formula; space group; system; theory; work function [eV]
FeNiBe₂ (103) surface; P4/mmm; -; r2SCAN; 4.76
HfTiNb2; F-43m; (110) surface; r2SCAN; 4.33
ScMn₂Co₄Ga (112) surface; P4/mmm; -; r2SCAN; 4.13
Ir₂Al₃ (013) surface; Immm; -; r2SCAN; 4.44
Mn4FeAs4; I4/m; (210) surface; r2SCAN; 4.56
RuSi7; R-3; (41-50) surface; r2SCAN; 4.74
TaNiB₂ (113) surface; Pnma; non-spin-polarized; PBEsol; 4.64
TiRu₂O₆ (110) surface; P4₂/mnm; -; r2SCAN; 5.65
In₅Pb₂Te₂ (110) surface; P4/nmm; -; r2SCAN+rVV10; 3.91
MgTi₂N₃ (103) surface; Immm; -; r2SCAN; 2.89
Sc₂Tc₃Ru (101̄1) surface; P6₃/mmc; -; r2SCAN; 3.53
Mg₃Pd₆Sn (113) surface; P4/mmm; -; PBEsol; 4.15
PdScTe (111) surface; Pnma; -; r2SCAN; 4.02
ScMnCo₂Si₂ (101̄) surface; P2₁/m; -; r2SCAN; 3.77
ordered Zr₀.₇₅Ti₀.₂₅N (101̄0) surface; P3̄m1; -; r2SCAN; 3.23
ZrCuAl₄ (112) surface; I4/mmm; -; r2SCAN; 4.20
Y₃Se₂S (150) surface; Immm; -; r2SCAN; 2.49
NiPtAl₂Si₂ (001) surface; P4̄m2; non-spin-polarized; r2SCAN; 4.34
Sc₆Al₂N (311) surface; Fm3̄m; -; r2SCAN; 3.37
HoScPd (013) surface; Pnma; -; r2SCAN; 3.44
TiTaO₄ (010) surface; Cmm2; -; r2SCAN; 4.21
Ba₃P (0001) surface; P3̄1m; -; r2SCAN+rVV10; 2.85
KAu₁₁Ga₂₀ (001) surface; P4/mmm; -; r2SCAN+rVV10; 2.03
Sn5As2Te2; P-3m1; (01-12) surface; r2SCAN+rVV10; 3.98
Dy₂IrAg (110) surface; Fm3̄m; -; r2SCAN; 3.44
La₄BiPdSe₃ (112̄0) surface; R3m; -; r2SCAN+rVV10; 2.51
YReCo (001) surface; Imma; -; r2SCAN; 3.36
Rb₃Zn₄As₄I (104) surface; P4/mmm; -; r2SCAN; 4.14
ordered Ta₀.₇₅Nb₀.₂₅ (210) surface; Pm3̄n; -; r2SCAN; 3.96
ScTa3O6; R-3; (3-1-21) surface; r2SCAN; 4.40
ScV₄C₄H (001) surface; I4/m; -; r2SCAN; 3.67
PbLaBi₃Nb₂O₁₁Te (001) surface; C2/m; -; r2SCAN; 5.92